[r²SCAN] Ga₆MoHf (space group P4/mmm) (remark: elastically unstable): D_calc = 9.10 g/cm³
[r²SCAN] FeSrN₃ (space group Cmcm) (remark: elastically unstable): D_calc = 4.46 g/cm³
[r²SCAN] TiCeGe (space group P4/nmm): D_calc = 6.35 g/cm³
[r2SCAN+rVV10] Ba₂N (space group R3̄m): D_calc = 4.61 g/cm³